Simulation summary

* Mo(110), with half a layer of O in threefold hollows (2×1), surface Mo atom (bonded to O and 10 Mo, and to O and C of the adsorbate; 1.1 Å below the adsorbate-free surface's top heavy atom) beside intact adsorbed Mo(CO)6, coverage 0.89 per nm²: r²SCAN ΔSCF on r²SCAN+rVV10 geometries (remark: its lab check passed, but had no case like this; at best metastable, as a reacted form is lower) E_B(Mo 3d5/2) (E_F = 0, calibrated to one experimental line) 228.29 eV, molybdenum 3d5/2 core-electron binding energy shift (ΔCEBE) from the same level in the substrate 0.39 eV, Mo 3d5/2 CLS in the initial-state approximation, relative to the substrate peak 0.52 eV, screening component of the substrate-referenced molybdenum 3d5/2 binding-energy shift -0.13 eV